formula & space group & case & functional & remark & result \\
\hline
LaIn7Ga16N24 & Pm & (10-1) surface & r2SCAN & - & surface energy σ 1.55 J/m2 \\
P$_{8}$Sb & P$\bar{1}$, triclinic & - & r²SCAN+rVV10 & - & K$_{0}$ 32 GPa \\
Al$_{2}$Ge$_{3}$P$_{8}$Zn$_{3}$ & I$\bar{4}$3m, cubic & - & r²SCAN+rVV10 & - & enthalpy of formation -0.33 eV/atom \\
CuScS2 & P-3m1 & - & r2SCAN & - & high-frequency dielectric constant ε$_{∞}$ (r2SCAN) 7.70 \\
LuO$_{7}$SbSc$_{2}$ & Cmcm, orthorhombic & - & r2SCAN & - & average volume per atom 11.8 A^3/atom \\
Nb2IrAl3 & P63/mmc & - & r2SCAN & - & theoretical density 8.22 g/cc; formation energy with respect to competing phases -38 meV atom⁻¹; energy of cohesion 5.83 eV/atom; Fermi-level density of states 0.52 per eV per atom \\
N$_{16}$O$_{9}$WZr$_{15}$ & R3, rhombohedral & - & r2SCAN & - & average volume per atom 12.7 A^3/atom \\
Ba$_{4}$Cu$_{5}$Nd$_{2}$O$_{14}$Ta & P4/mbm, tetragonal & oxygen self-interstitial (O$_\text{i}$) & r2SCAN & 4f moments left out & single-atom oxygen binding energy in the host 1.16 eV; excess volume of the cell with one added O atom over the pristine cell -0.1 Å^3; M$_{tot}$(host cell + one O atom) − M$_{tot}$(host cell) 0.00 Bohr magnetons; magnitude of ΔV on incorporation of one O atom 0.1 Å^3 \\
Mg$_{5}$O$_{28}$Si$_{8}$Sr$_{7}$ & P1, triclinic & - & HSE06 & - & computed E$_{g}$ 6.07 eV \\
silver aluminum oxide AgAl$_{4}$O$_{7}$ & C2/m, monoclinic & - & PBEsol & - & modulus of rigidity (G) 76 GPa; tensile modulus 196 GPa \\
strontium silver arsenide SrAgAs & F$\bar{4}$3m, cubic & - & PBEsol & - & net magnetization 0.00 μB per atom \\
GeTe$_{4}$Zr & Cmc2$_{1}$, orthorhombic & - & the study of doping limits (r²SCAN+rVV10, against HSE06's band edges) & - & n-type pinning energy below the CBM -0.31 eV; p-type doping limit above the VBM -0.62 eV \\
magnesium tantalum nitride Mg$_{3}$Ta$_{3}$N$_{7}$ & R3, rhombohedral & (3$\bar{2}$$\bar{1}$2) face & r2SCAN & - & surface energy σ 1.28 J/m2 \\
magnesium manganese molybdenum oxide MgMnMo$_{3}$O$_{8}$ & P6$_{3}$mc, hexagonal & - & r²SCAN+U & - & average volume per atom 11.2 A^3/atom \\
sodium iron oxide Na$_{2}$Fe$_{3}$O$_{6}$ & C2/m, monoclinic & (10$\bar{1}$) face & r²SCAN+U+rVV10 & - & surface energy σ 0.67 J/m2 \\
lithium magnesium gallium selenide Li$_{2}$MgGa$_{4}$Se$_{8}$ & P$\bar{4}$, tetragonal & - & r²SCAN+rVV10 & - & net magnetization 0.00 μB per atom \\
dicobalt nitride & Pbcn, orthorhombic & - & r2SCAN & - & computed E$_{g}$ 0.00 eV \\
indium bismuth oxide In$_{33}$Bi$_{31}$O & Pm, monoclinic & - & r²SCAN+rVV10 & - & net magnetization 0.00 μB per atom \\
iron oxide Fe$_{31}$O$_{48}$ & R3, rhombohedral & - & r²SCAN+U & - & enthalpy of formation -1.63 eV/atom \\
gallium molybdenum oxide GaMoO$_{3}$ & C2/m, monoclinic & - & r²SCAN+U & - & net magnetization 0.00 μB per atom \\
tin dioxide & Pbca, orthorhombic & (101) face & r2SCAN & - & surface energy σ 1.47 J/m2 \\
ruthenium tantalum oxide RuTaO$_{5}$ & P2/c, monoclinic & - & r2SCAN & - & computed E$_{g}$ 0.45 eV \\
Cd4Te2SeS & Pc & - & r²SCAN+rVV10 & - & enthalpy of formation -0.62 eV/atom \\
titanium nitride Ti$_{4}$N$_{5}$ & I4/m, tetragonal & slab: large & r2SCAN & −0.96 eV on another face & r2SCAN-calculated hydrogen adsorption energy ΔE_H -0.68 eV \\